Simulation summary

formula  symmetry  method  formation energy [eV per atom]  experiment
rhombohedral K<sub>2</sub>Sn<sub>2</sub>O<sub>3</sub>  -  r2SCAN+rVV10  -1.6  -
LiLuCr<sub>2</sub>O<sub>8</sub>  I-4  DFT (r2SCAN)  -2.3  -
K<sub>2</sub>PdBr<sub>3</sub>F<sub>3</sub>  P3m1  r2SCAN+rVV10  -1.6  -
TiAu<sub>2</sub>  Cmcm  DFT (r2SCAN)  -0.5  -
TiFeSi  P-62m  DFT (r2SCAN)  -0.6  -
defect chalcopyrite HgAl<sub>2</sub>Se<sub>4</sub>  -  HSEsol  -0.8  -
CdSeO<sub>4</sub> (cadmium selenate)  Cmcm  DFT (r2SCAN)  -1.0  CdSeO4 (phase not stated): formation enthalpy -151.3 kcal/mol (298 K)
KTlGa<sub>2</sub>O<sub>4</sub>  R-3  DFT (r2SCAN)  -1.8  -
RuVO4  Cm  DFT (r2SCAN)  -1.9  -
PbRe<sub>2</sub>O<sub>6</sub>  P4/mmm  DFT (r2SCAN)  -1.6  -
H3PO2  Cmc21  r2SCAN+D4  -1.0  H3PO2 (P21212): formation enthalpy -144.5 kcal/mol (relative to white phosphorus)
eta-Mo3Fe3N  Fd-3m  DFT (r2SCAN)  -0.1  -
KSnP  P-6m2  r2SCAN+rVV10  -0.4  -
La<sub>2</sub>Pd<sub>3</sub>Si<sub>5</sub>  Ibam  DFT (r2SCAN)  -0.9  -
MnFeF<sub>8</sub>  C2/m  r2SCAN+U  -2.2  -
NaCoF<sub>3</sub>  P2<sub>1</sub>/c  r2SCAN+U  -2.6  -
Cs<sub>2</sub>Pd<sub>3</sub>TlS<sub>2</sub>  P-3m1  DFT (r2SCAN)  -0.7  -
Ra3SrTh2O8  Cm  DFT (r2SCAN)  -3.3  -
Ta<sub>8</sub>W<sub>3</sub>Re<sub>5</sub>S<sub>2</sub>  P4mm  r2SCAN+rVV10  -0.4  -
VMo  Cmmm  DFT (r2SCAN)  -0.1  -
MnCrS<sub>2</sub>  R3m  DFT (r2SCAN)  -0.9  -
Ca<sub>2</sub>La<sub>2</sub>S<sub>5</sub>  C2/m  DFT-PBE  -2.1  -
MnFe<sub>2</sub>O<sub>3</sub>  P-4m2  r2SCAN+U  -1.6  -
MnNi<sub>3</sub>Al<sub>2</sub>  P-3m1  DFT (r2SCAN)  -0.6  -